HSE06 run on InGeGaTe3 (I4mm, no. 107) finished: calculated band gap = 0.00 eV
HSE06 run on strontium copper oxide SrCu2O2 (I4_1/amd, no. 141), +1.5% biaxial strain in (001), no Poisson relaxation finished: calculated band gap = 3.33 eV; vs experimental value: unstrained SrCu2O2 (tetragonal, I41/amd): optical gap = 3.3 eV (direct, approximate)
HSE06+D3 run on Li2H6SO3 (Amm2, no. 38) finished: calculated band gap = 4.32 eV
LDA run on intermetallic MgYZn4 (Immm, no. 71) finished: calculated band gap = 0.00 eV
HSE06 run on SrCaPtZn (F-43m) finished: calculated band gap = 0.00 eV
HSE06 run on intermetallic Ba4AuZn (P4/mmm, no. 123) finished: calculated band gap = 0.00 eV
PBEsol run on intermetallic Nb3V (Cmcm, no. 63) finished: calculated band gap = 0.00 eV
PBEsol run on rock-salt LaO (Fm-3m), -1.5% biaxial strain in the (001) plane finished: calculated band gap = 0.00 eV; vs experimental value: unstrained LaO (NaCl type, Fm-3m): band gap = 0 eV (metallic, no gap)
HSE03 run on rubidium magnesium phosphide RbMg4P3 (P4/mmm, no. 123) finished: calculated band gap = 1.79 eV
GAM run on GeSi5N8 (F-43m), -0.8% uniaxial strain along [111] finished: calculated band gap = 3.63 eV
HISS run on Ba6SiGeO2 (Imm2), at 2 GPa finished: calculated band gap = 0.35 eV
GW (G₀W₀@r2SCAN) run on rubidium sodium bromide RbNaBr2 (R-3m, no. 166) finished: calculated band gap = 6.87 eV
r²SCAN run on hexagonal gadolinium oxide, [1-100]–[0001] shear strain: +2.25% finished: calculated band gap = 4.11 eV; vs experimental value: unstrained Gd2O3 (cubic, Ia-3): band gap = 5.4 eV
mBJ run on calcium tin sulfide CaSnS3 (Pnma, no. 62) finished: calculated band gap = 1.27 eV; vs experimental value: CaSnS3 (orthorhombic, Pnma): band gap = 1.72 eV (film)
rVV10 run on AlIn3GeO8 (Cm), on the lattice of AlGa3GeO8 finished: calculated band gap = 1.95 eV
HSE06 run on Lu8Si5C (I-4, no. 82), lattice fixed to that of Sc8Si5C finished: calculated band gap = 0.00 eV